Simulation summary

Q: What does r²SCAN give for an Ag substitutional on Pt (Ag(Pt)) (next to 6 Co, 4 Pd and 2 Pt) in Co-Pt-Pd compound Co₅Pt₂Pd (Pmm2, No. 25) (site fraction 1/8)?
A: The density of states within about 0.4 eV of the Fermi level is 0.813 states/eV per atom, the spin polarisation near the Fermi level is -64.09 %, the net spin moment of the cell is 43.05 μB and the largest spin moment on one atom is 2.123 μB.

Task: estimate the GGA-PBEsol result for the neutral Y vacancy (V(Y)) in Y₄ZrN₅ (yttrium zirconium nitride) (I4/m, No. 87) (30-atom simulation cell).
Answer: density of states within about 0.4 eV of the Fermi level 0.068 states/eV per atom

Task: estimate the HSE result for the Pt-Cu-Al compound Pt₄Cu₃Al₃ (P1, No. 1).
Answer: density of states within about 0.4 eV of the Fermi level 0.308 states/eV per atom

Q: What does GGA-PBEsol give for Al₂Sc₆PO₁₁ (P1, No. 1) (pair arrangement: intermediate)?
A: The interaction energy of the pair (negative for attraction) is -3.184 eV.

Task: estimate the DD-PBE0 result for SrYLuF8 (C2).
Answer: computed band gap 11.82 eV

Q: What does HSE give for K₂OsBr₆ (potassium osmium bromide) (C2/m, No. 12)?
A: The energy of formation is -1.08 eV/atom.

Q: What does MS-PBEl give for GeSe (Imm2, No. 44) (remark: doubtful: it includes the strain energy of another functional's geometry)?
A: The energy of formation is -0.10 eV/atom.
In the lab, GeSe (Pnma) shows a formation enthalpy of -50.3 kJ/mol, or -0.261 eV/atom (298.15 K, fluorine combustion calorimetry).

Task: estimate the HSE result for a (10-10) slab of Co-Ag compound CoAg (P-3m1, No. 164) (7.0-Å-thick slab) (remark: doubtful).
Answer: work function 4.39 eV

Q: What does LDA give for CdPb₃SSe₃ (P1, No. 1)?
A: The computed widest gap near the Fermi level is 0.631 eV and the computed gap between filled and empty levels is 0.631 eV.

Task: estimate the r²SCAN result for a Mn substitutional on Ni (Mn(Ni)) in Mg-Ni compound MgNi₂ (Fd-3m, No. 227) (site fraction 1/16) (remark: doubtful).
Answer: net spin moment of the cell 4.761 μB

Task: estimate the HSE result for a (100) slab of KBa₂BiO₅ (potassium barium bismuth oxide) (Immm, No. 71) (8.6-Å-thick slab).
Answer: computed band gap 2.88 eV

Q: What does MS1 give for a neutral O vacancy in SrB2MnO6 (R-3) (40-atom cell, from the pure elements) (remark: doubtful: it includes the strain energy of another functional's geometry)?
A: The defect formation energy is 3.28 eV.

Task: estimate the SevenNet-l3i5 (machine-learned potential) result for the Rh-Cu-Ni-Al compound Rh₄Cu₃NiAl₄ (Amm2, No. 38).
Answer: energy of formation -0.29 eV/atom

Task: estimate the HSE result for Nb₂BAs (P6₃/mmc, No. 194).
Answer: density of states within about 0.2 eV of the Fermi level 0.233 states/eV per atom

Task: estimate the r²SCAN result for Ag₄SSe (P4mm, No. 99).
Answer: computed widest gap near the Fermi level 0.791 eV and computed gap between filled and empty levels 0.791 eV

Task: estimate the HSE result for a (010) slab of Pd-Zn compound PdZn₅ (Amm2, No. 38) (8.4-Å-thick slab).
Answer: work function 4.33 eV

Task: estimate the MEAM (force field) result for MnNi5 (P-62m) (remark: without LO-TO splitting).
Answer: top optical phonon 293 cm-1

Q: What does HSE give for Zn₃Hg₃S₄Te₂ (Cm, No. 8)?
A: The energy of formation is -0.46 eV/atom.

Q: What does HSE give for GaAlSb₂ (gallium aluminum antimonide) (C222, No. 21)?
A: The density of states within about 0.4 eV of the Fermi level is 0.319 states/eV per atom.

Task: estimate the HSE12s result for a (110) slab of Y-Pd-In compound Y₅Pd₄In (P4/mmm, No. 123) (9.9-Å-thick slab).
Answer: computed band gap 0.00 eV

Q: What does r²SCAN give for InAgS₂O₈ (C2/m, No. 12)?
A: The shear modulus (Hill average) is 22.18 GPa, the Young's modulus (Hill average) is 56.96 GPa, the Poisson's ratio (Hill average) is 0.284, the longitudinal speed of sound in a polycrystal is 4.155 km/s, the transverse speed of sound in a polycrystal is 2.283 km/s and the elastic Debye temperature is 318.3 K.

Q: What does HSE give for cubic AlN (F-43m, No. 216)?
A: The computed widest gap near the Fermi level is 4.555 eV and the computed gap between filled and empty levels is 4.555 eV.
In the lab, AlN (F-43m) shows a band gap of 5.34 eV (zincblende).

Q: What does r²SCAN give for Sr₃Al₂As₄ (strontium aluminum arsenide) (C2/c, No. 15)?
A: The lattice constant a is 13.55 Å, the lattice constant b is 10.47 Å and the lattice constant c is 6.847 Å.

Q: What does GGA-PBEsol give for the neutral Cd vacancy (V(Cd)) (6-fold site) in ZnCdSiO₄ (Cm, No. 8) (28-atom simulation cell, with respect to the elemental phases) (remark: doubtful: a reported test of magnetic order or of stability may not show what is said of it)?
A: The defect formation energy is 3.43 eV.